First-principles data

formula, space group, method, σ_abs/V for a small spherical nanoparticle in water at λ = 400–700 nm [μm²/μm³], σ_abs/V for a small spherical nanoparticle in water at λ = 700–1350 nm [μm²/μm³]
rhombohedral Al17Mg2, R-3m, r2SCAN, 3.8, 0.99
monoclinic Bi2PtBa2, C2/m, r2SCAN+rVV10, 15, 9.9
tetragonal Zn5Au4Pt, P4/mmm, r2SCAN, 21, 1.3
monoclinic Ga2In5Mg5, C2/m, r2SCAN, 4.8, 1.3
tetragonal InPd4Sr2Sb3, P-4m2, r2SCAN, 32, 6.8
tetragonal Sn6Au3La2, I4mm, r2SCAN, 15, 4.7
MgAgAs-type PbAuY, -, r2SCAN, 13, 2.0
cubic AlMnV6, Pm-3, r2SCAN, 12, 2.8
monoclinic Ru2Ca2BP2, C2/m, r2SCAN, 15, 8.0
monoclinic Ru2SbTe3, Pm, r2SCAN, 7.2, 2.5
orthorhombic Ni4NbB2, Cmmm, r2SCAN, 15, 4.2
tetragonal In2TiMg, P4/mmm, r2SCAN, 9.1, 4.2
cubic CuRh2Sb, Fm-3m, r2SCAN, 19, 6.0
tetragonal ZnAg2Y3, P4/mmm, r2SCAN, 27, 7.8
CaCu4P2, P42/mnm, r2SCAN, 14, 5.7
Ca3Au2Al4, C2/m, r2SCAN, 23, 5.1
orthorhombic SnIr2Mg2, Immm, r2SCAN, 19, 7.3
orthorhombic Al3Pt4Zr2, Cmce, r2SCAN, 15, 4.5
tetragonal AgRh2Zr3, P4/mmm, r2SCAN, 23, 4.3
monoclinic Y4GeTe4, C2/m, r2SCAN+rVV10, 12, 2.9
monoclinic V8CN2, C2/m, r2SCAN, 11, 4.3
Mg3Zn2Ga, Cmmm, r2SCAN, 9.5, 0.90
monoclinic Ag5Pt6, C2/m, r2SCAN, 17, 3.4
SrInAlGe2, P3m1, r2SCAN, 6.5, 1.1
tetragonal Ga2AuPt2, P4/mbm, r2SCAN, 14, 5.3
monoclinic Bi2PdSr2, C2/m, r2SCAN+rVV10, 16, 9.3
La12ZnAl3, P4/mmm, r2SCAN, 14, 3.6
orthorhombic Ga2Au3Ca3, Cmcm, r2SCAN, 26, 4.9
monoclinic HgCu2GeTe3S, Cm, r2SCAN+rVV10, 9.4, 3.9
monoclinic GaY4TeS2, P2/m, r2SCAN, 24, 9.7
Ti3Ta2B6, Cmmm, r2SCAN, 12, 5.4
orthorhombic SnZnHfMg, Pmmm, r2SCAN, 13, 6.6